Calculated properties

RPBE + harmonic transition-state theory on rescaled rev-vdW-DF2 geometries and vibrations predicts that inward transport of atomic nitrogen at the NiAl (100) facet terminated by aluminum (the most weakly bound atom of an adsorbed layer of 10.6 N atoms/nm² (7 per cell), with the others left on the surface, from its most stable site on the surface to that up to 2.15 Å deep) (remark: not checked against measurements) has a log10 of the rate constant in s⁻¹ (200 °C) of -48.7, a log10 of the rate constant in s⁻¹ (300 °C) of -37.9 and a log10 of the rate constant in s⁻¹ (400 °C) of -30.3. r2SCAN+rVV10 gives the band of the skeletal bend at Si bonded to three C and three Ru (mixed with the symmetric Ru-Si stretch of Si bonded to three C and three Ru; Ru-C stretch of CH3 bonded to Ru and Si; one mode per cell) at the reacting site after the step SiHMe3 → SiMe3* + H* on pristine Ru(0001) slab (1.0 nm² cell) (remark: not checked against measurements; the product may have lower forms) an infrared intensity (per cell, field normal to the surface) of 6.4 km/mol. PBEsol on rescaled r2SCAN geometries predicts that chlorine trapped by the zirconium vacancy in zirconium disilicide (Cmcm) (remark: not checked against measurements) has a log10 of the vacancies per host atom needed to trap half of the Cl (100 °C) of -31.2, a log10 of the vacancies per host atom needed to trap half of the Cl (400 °C) of -17.4 and a log10 of the vacancies per host atom needed to trap half of the Cl (800 °C) of -11.0. DLPNO-CCSD(T)/CBS//B3LYP-D4 plus ωB97M-V/SMD solvation gives the aqueous cleavage of the Si-O bond of Si(CH3)2-O in the ring Si(CH3)2O(SiH2O) (a cluster model of a low-k organosilicate) by HF (3 further explicit waters, etchant at 1 mol/L, associative path) (remark: this method missed its lab check) a Gibbs energy of the reactant complex relative to the separated reactants (25 °C) of 27.0 kJ/mol and a Gibbs energy of the product complex relative to the separated reactants (25 °C) of -93.9 kJ/mol. r2SCAN+rVV10 gives a bilayer of GaSe-type Ga2SSe (S-Ga-Ga-Se from the bottom) on PtSe2 in AbC AbbA stacking (sites lettered from the bottom, anions in capitals, strained to a common lattice) (remark: not checked against measurements) a theoretical band gap of 1.5 eV. ωB97X-D3(BJ) predicts that the gas-phase oxygen transfer Mo(EtCp)2 + N2O → MoO(EtCp)2 + N2 has an activation entropy at 298 K and 1 bar (from separated reactants, singlet path) of -182.6 J/(mol K) and a zero-point contribution to the activation enthalpy (from separated reactants, singlet path) of 2.6 kJ/mol. r²SCAN gives a complex of Zn replacing In and an In vacancy in bixbyite indium sesquioxide (Ia-3) (on the In site with 6 O neighbours at a mean 2.18 Å and the In site with 6 O neighbours at a mean 2.19 Å, net spin 4 μB at charge +2 and 3 μB at charge +1) (remark: the same atoms are lower as another defect; the spin is unsure; one charge would lose its carrier to a band; the host also self-traps holes; such barriers missed their lab check, and real ones can be far lower) a classical capture barrier from the configuration-coordinate curves (hole capture at charge +1) of 0.18 eV. r2SCAN ΔSCF predicts that a complex of Ta replacing Hf and Y replacing Hf in monoclinic hafnium dioxide (P2_1/c) (charge 0, atom: O with 1 Ta at 1.91 Å, 1 Hf at 2.16 Å and 1 Y at 2.22 Å, 1.9 Å from the defect) (remark: such values missed their lab check) has a core-level O 1s binding-energy shift (relative to the same site in the perfect crystal) of 0.11 eV, a core-level O 1s binding-energy shift (relative to the mean over O's sites in the perfect crystal) of -0.13 eV, an initial-state part of the O 1s shift (relative to the same site in the perfect crystal) of 0.23 eV and a final-state (screening) part of the O 1s shift (relative to the same site in the perfect crystal) of -0.12 eV. B3LYP-D4/C-PCM gives the aqueous Si-N bond cleavage of SiF2-NH within the ring cluster SiF2NH(SiH2NH) (silicon nitride model) by F⁻ (3 further explicit waters, etchant at 1 mol/L, associative path) (remark: this method missed its lab check; ωB97M-V's Si-N barriers are far below those from measured etch rates) a Gibbs energy rise at 25 °C (between the two points that set ωB97M-V's barrier) of 34.8 kJ/mol. r2SCAN with HSE06 band edges predicts that C replacing B in Al7BN8 (Cm) (an ordered alloy, in the growth that favours it most, with chemical potentials relative to the elements of 0 eV for C and -1.72 eV for B) (remark: the host itself is unstable; the chemical potentials are unsure; not checked against measurements) has a formation energy with Fermi level at valence band top (charge -2) of 11.18 eV. ωB97M-V//ωB97X-D3(BJ) gives gaseous Ru(NH2)2Cl4 (remark: spin-contaminated; a species has a lower, rearranged form) a ground-state spin multiplicity of 3. HSE predicts that Ge replacing Se in ordered Mg0.25Zn0.75Se (P-43m) (an ordered alloy) (remark: a charge may not be stable; the host's gap may be too narrow) has a transition level above valence band (-1/-2) of 2.61 eV and a transition level below conduction band (-1/-2) of 0.03 eV. binary-encounter-Bethe (BEB) theory on G0W0 levels//ωB97X-D3(BJ) gives gaseous Si(OMe)3 (name: trimethoxosilicon) (remark: not checked against measurements) a total electron-impact ionization cross section at 50 eV of 15.9 Å², a total electron-impact ionization cross section at 70 eV of 17.2 Å², a total electron-impact ionization cross section at 100 eV of 17.0 Å², a total electron-impact ionization cross section at 200 eV of 13.9 Å², a total electron-impact ionization cross section at 500 eV of 8.33 Å² and a total electron-impact ionization cross section at 1000 eV of 5.09 Å². r2SCAN+rVV10 predicts that the reaction SiH3(NiPr2) → SiH3* + NiPr2* (dissociative adsorption) on bare InAs(110) (1.57 nm² cell) has a Bader charge of the reacting In atom at the transition state of 0.95 e, a Bader charge of the reacting As atom at the transition state of -0.93 e, a Bader charge of the reacting Si atom at the transition state of 2.61 e and a Bader charge of the reacting N atom at the transition state of -1.28 e. RPBE predicts that cadmium(II) sulfide (F-43m) (in tension along [110], other stresses relaxed) (remark: not checked against measurements) has an engineering tensile strain at the peak stress of 27.5 %. optB88-vdW//rev-vdW-DF2 gives Rh(CH2CHCH2)3* + O* → Rh(CH2CHCH2)2(CH2CHCH)* + OH* on Rh(211) (7.9 O/nm² precoverage) (1.78 nm² cell) (remark: the same calculation in rev-vdW-DF2 missed its lab check on clean surfaces' barriers; the layer rearranges into a higher form than its reference, and a lower one may exist; the barrier may be far too high, as the path may not begin at the reactant's lowest pose) an activation barrier from the separately adsorbed reactants of 1.54 eV. HSE06 on r2SCAN geometries gives an O atom (bonded to 1 Ga and 3 Zn; 2.79 Å from the defect) at interstitial H (charge -1; as a hydroxyl; nearest metals Zn at 2.3 Å, Zn at 2.4 Å, Zn at 2.4 Å, Zn at 2.7 Å and Ga at 2.9 Å) in amorphous Ga-Zn oxide (Ga:Zn = 1:2) (remark: such values missed their lab check; a learned potential made the glass; it may ionize in a larger cell; metals trap two of the electrons, and in HSE06 such forms are almost never as stable as charge +1; includes a lasting rearrangement of the glass) a quadrupole coupling C_Q of ¹⁷O of -1.25 MHz. r2SCAN on HSE06 geometries gives Pt replacing Sn in tetragonal rutile tin(IV) oxide (charge +1, spin 1/2, about D2h symmetry, nucleus: Sn with 6 O at 2.06 to 2.08 Å, 3.2 Å from the atom with the most spin, mean of 2 alike) a net spin on the atom (in its Voronoi cell) of -0.001 electrons. PBEsol on r2SCAN+rVV10 geometries predicts that perovskite-type CaTiO3 in which strontium replaces 6 of the calcium atoms and zirconium replaces 6 of the titanium atoms in 8 formula units (one quasi-random cell, stress-free, space group P1, pseudocubic axes a ≤ b ≤ c) (remark: not checked against measurements) has a mean Born effective charge of Ca along a of 2.51 e, a mean Born effective charge of Ca along b of 2.50 e, a mean Born effective charge of Ca along c of 2.50 e, a mean Born effective charge of Sr along a of 2.47 e, a mean Born effective charge of Sr along b of 2.49 e and a mean Born effective charge of Sr along c of 2.58 e. HSE gives a complex of Mg replacing Al and N replacing O in sapphire (aluminium oxide) (charge -1, spin 1/2, about C1 symmetry, nucleus: Al with 1 N at 1.88 Å and 5 O at 1.88 to 1.97 Å, 1.88 Å from the atom with the most spin) a quadrupole coupling eQVzz/h of ²⁷Al of -5.85 MHz, a field-gradient asymmetry η of 0.36, a net spin on the atom (in its Voronoi cell) of 0.003 electrons, a net s spin on the atom (in its PAW sphere) of -0.003 electrons, a net p spin on the atom (in its PAW sphere) of -0.003 electrons and a net d spin on the atom (in its PAW sphere) of 0.002 electrons. r2SCAN+rVV10 predicts that the etch step (*O)2SiF2 + Cl(g) → (*O)SiClF2 + *O• (Cl• breaking the Si-O back bond, from the Si side) on a-SiO2 with 4.1 F/nm² (at a site where one Si atom starts bonded to F at 1.56, F at 1.58, O at 1.60, O at 1.61 Å, 1.45 nm² cell) (remark: one patch of a glass that a learned potential made; one site of one small amorphous model; the surface is metastable, as it has a lower form) has a zero-point correction to the activation barrier (from the adsorbed state) of -0.05 eV. ωB97M-V/SMD//B3LYP-D4 gives the aqueous cleavage of the Si-O bond of Si(CF3)(OH)2-OSiH3 (a cluster model of a low-k film or a silane's monolayer) by H3PO4 (3 further explicit waters, etchant at 1 mol/L, associative path) (remark: this method missed its lab check) an electronic energy of the reactant complex relative to the separated reactants of -57.4 kJ/mol, an electronic energy of the first transition state relative to the separated reactants (Si-O forms) of -47.5 kJ/mol, an electronic energy of the first intermediate relative to the separated reactants (adduct) of -57.5 kJ/mol, an electronic energy of the second transition state relative to the separated reactants (H transfer) of -38.8 kJ/mol, an electronic energy of the second intermediate relative to the separated reactants (adduct) of -42.4 kJ/mol and an electronic energy of the third transition state relative to the separated reactants (Si-O breaks) of -31.7 kJ/mol. HISS predicts that an O vacancy near the interface of SiO2 on Si0.75Ge0.25(110) strained to Si (2.4 Å into the amorphous SiO2 from interface 1, at a site bonded to 2 Si) (remark: one site in one model; shallow levels aren't counted) has a stable charge across the gap of Si0.75Ge0.25 of 0.00 e. HSE predicts that a complex of one oxygen vacancy and 2 hydrogen atoms near the interface of HfO2 on GaN(0001) (0.8 Å into the amorphous HfO2 from interface 1, the Ga face, (0001), of GaN against HfO2) (remark: one site in one model; the passivant doesn't stay bonded at the defect; this method missed its lab check) has an isotropic Hf-177 hyperfine coupling of the atom with the most spin (charge state +1) of 33.1 MHz.